First-principles data

monoclinic Ti3NiGe2Si2 (space group Pm), Mn incorporated on the Ni sublattice (MnNi), 1/4 substitution / LDA (remark: doubtful: it includes the strain energy of another functional's geometry) / substitution energy 0.7 eV